Calculated properties

When AsH₃ adsorbed on bare α-quartz SiO₂(0001) with siloxane-bridge termination (coverage 0.70 per nm², intact) is calculated with r2SCAN+rVV10, the shortest nonbonded distance from adsorbate As to surface O is 3.50 Å and the largest change in As-H bond length on adsorption is 0.002 Å.